Simulation summary

DFT-r2SCAN gives K3IO5 (P4/nmm) a density of states effective mass for electrons of 0.74 mₑ, a CB effective density of states at 300 K of 1.6e+19 cm⁻³, a ΔE to next CB of 0.44 eV, an effective mass of a hole (m*h) of 4.9 mₑ, a hole density-of-states effective mass of 6.3 mₑ and a Nv at 300 K of 3.9e+20 cm⁻³.

r2SCAN+rVV10 gives C28H22Cl4N2Pt (P-1) a N-site Vzz of -1.57 ×10²¹ V/m², a (Vxx − Vyy)/Vzz at the N site of 0.16, a N NQCC (absolute value) of 0.778 MHz and a highest zero-field quadrupole resonance frequency of the N nuclei of 0.614 MHz.